We ran HSE06 on ZnRhB<sub>4</sub>C<sub>16</sub>N<sub>16</sub> (space group C2/m, No. 12) and found that its calculated band gap is 3.47 eV.
When Li<sub>8</sub>TaNb<sub>7</sub>O<sub>24</sub> (space group R3, No. 146) is calculated with HSE06, the net magnetic moment is 0.00 μB per atom.
When perovskite GdScO<sub>3</sub> is calculated with HSE06, on the structure from r2SCAN, the electronic permittivity is 4.21.
When Na6Ni3MnSb2O12 (space group P2) is calculated with r2SCAN+U, the density is 5.04 g/cm³ and the energy above competing phases is 4 meV/atom.